The germanium-fluorine pair (Ge(Zr)–F(O)) in m-zirconium(IV) oxide (charge +1, on the O site with 3 Zr at 2.05 to 2.16 Å, atom: Ge with 5 O at 1.83 to 1.93 Å and 1 F at 2.39 Å, part of the defect) was studied in PBEsol ΔSCF on r2SCAN geometries (remark: such values missed their lab check), where its ΔE_B(Ge 2p) relative to Ge_Zr (q = 0) equals 0.41 eV.
Within r2SCAN+rVV10, MeOH adsorbed on bare monoclinic HfO2(-111) (non-dissociative adsorption, θ = 0.76 nm⁻²) is found to have an E_ad (negative values indicate attraction to the surface) of -1.54 eV.
the gas-phase dissociative electron attachment e⁻ + TiF4(NH3) → TiF4⁻ + NH3 was studied in PBE0-D3(BJ)//ωB97X-D3(BJ) (remark: not checked against measurements), where its E_th (thermochemical, 0 K) equals -0.83 eV.
Within LDA on r2SCAN+rVV10 geometries, a shorted capacitor of wurtzite ZnO (0001) between Pd(111) electrodes (8 cation planes thick, fcc Pd strained to fit the film, abrupt single-domain model) (remark: the same calculation in r2SCAN+rVV10 missed its lab check; sensitive to spin; a band edge is near the Fermi level in r2SCAN+rVV10, so carriers may spill into the film; includes any change in the interface's bonding) is found to have a change in electron barrier height on polarisation reversal (pointing away from the electrode minus towards it) of -0.16 eV.